{"compound": "MgAl", "space_group": "R-3m", "system": "-2% uniaxial strain along [1-100]", "method": "PET-OMat-S (machine-learned potential)", "strain energy per atom [meV per atom]": 1.941, "longitudinal stress in uniaxial tension (+) or compression (−) [GPa]": -1.645}
{"compound": "MgSiO₃", "space_group": "C2/m, no. 12", "system": "+1.5% axial strain in the [010] direction", "method": "rigid-ion Morse (force field)", "strain energy per atom [meV per atom]": 2.026, "longitudinal stress in uniaxial tension (+) or compression (−) [GPa]": 4.226}
{"compound": "Zr6CN3", "space_group": "R3", "system": "-4.5% biaxial strain in the (0001) plane, other dimensions held", "method": "PET-MAD-S 1.6 (machine-learned potential)", "strain energy per atom [meV per atom]": 84.73, "average in-plane stress (tensile positive) [GPa]": -22.75}
{"compound": "Fe2Co", "space_group": "Fmmm", "system": "-0.75% biaxial strain in the (010) plane", "method": "PET-OMat-S (machine-learned potential)", "strain energy per atom [meV per atom]": 1.319, "average in-plane stress (tensile positive) [GPa]": -2.522}